Calculations on neutral V_{Mn} in Mn (P4_132, cubic) (8c position, (x, y, z) = (0.06, 0.06, 0.06), manganese-rich environment) with r2SCAN meta-GGA yield an E_form of 1.8 eV.
Calculations on La4Ge3S12 (R3c, rhombohedral) with r2SCAN meta-GGA yield an E_hull of 0.0 meV per atom, a cohesive energy of 4.86 eV atom⁻¹ and a density of 4.26 g/cm^3. In the lab, it shows a density of 4.36 g/cm³ (rhombohedral, hexagonal axes, calculated from X-ray cell).
With DD-RSH-CAM, we obtain for Ni_{Na} in Na3BP2 (P2_1/c, monoclinic) (crystallographic site 4e, x/a = 0.26, y/b = 0.71, z/c = 0.18) a charge-state transition level (0/+) referenced to the VBM of 2.14 eV and a charge-state transition level (0/+) under the CBM of 1.13 eV.
With r2SCAN+rVV10 with HSE06 band edges, we obtain for I_{Se} in BaAsSe3 (P2_1/c, monoclinic) (crystallographic site 4e, x/a = 0.36, y/b = 0.5, z/c = 0.27) a number of unpaired electrons in the +1 charge state of 0.00, a number of unpaired electrons in the 0 charge state of 1 and a number of unpaired electrons in the -1 charge state of 0.00.
Calculations on H_{i} in Be2TeSe (I-42d, tetragonal) with r2SCAN with HSE06 band edges yield a charge-state transition level (−/+) referenced to the VBM of 1.11 eV and a charge-state transition level (−/+) under the CBM of 1.84 eV.
Calculations on the (01-18) surface of TeSe2 (R-3m) (ending in Se over Te, from the bulk band edges) with r2SCAN+rVV10 yield an E_vac − E_CBM of 4.9 eV.
With r2SCAN with HSE06 band edges, we obtain for Mg_{Cu} in KCuZrSe3 (Cmcm, orthorhombic) (in the growth limit that most favours this defect) a formation energy with the Fermi level at midgap of 0.24 eV.
Calculations on the (100) surface plane of cementite-type Fe3B (terminated by Fe over B) with r2SCAN meta-GGA yield a surface energy γ of 2.9 J/m^2.